| Formula | Space group | Method | Result | observed |
|---|---|---|---|---|
| La$_{4}$O$_{4}$Se$_{3}$ | Amm2, no. 38 | r2SCAN | high-frequency dielectric constant 7.12; lowest zone-centre optical mode frequency 42 cm-1; maximum phonon frequency ω$_{max}$ at Γ (with NAC) 508 cm-1 | - |
| Y$_{2}$Hf$_{2}$O$_{7}$ pyrochlore | - | r2SCAN | high-frequency dielectric constant 4.20; lowest zone-centre optical mode frequency 48 cm-1; maximum phonon frequency ω$_{max}$ at Γ (with NAC) 800 cm-1 | - |
| SiPN$_{3}$ | P2$_{1}$, no. 4 | r2SCAN | high-frequency dielectric constant 3.95 | - |
| CoGa$_{2}$O$_{4}$ | Fd$\bar{3}$m, no. 227 | HSE06, on the structure from r²SCAN+U | high-frequency dielectric constant 3.80 | - |
| stibnite Sb$_{2}$S$_{3}$ | Pnma, no. 62 | r2SCAN | high-frequency dielectric constant 11.17 | electronic permittivity = 7.2 (in the basal plane, 320 K, infrared reflectance) |
| MgAlO(PO4) | P21/c | r2SCAN | high-frequency dielectric constant 2.40 | - |
| AlNb3O9 | C2/c | r2SCAN | high-frequency dielectric constant 3.49; lowest zone-centre optical mode frequency 47 cm-1; maximum phonon frequency ω$_{max}$ at Γ (with NAC) 1000 cm-1 | - |
| ordered Mg$_{0.5}$Hg$_{0.5}$O | R$\bar{3}$m, no. 166 | r2SCAN | high-frequency dielectric constant 4.84; lowest zone-centre optical mode frequency 135 cm-1; maximum phonon frequency ω$_{max}$ at Γ (with NAC) 744 cm-1 | - |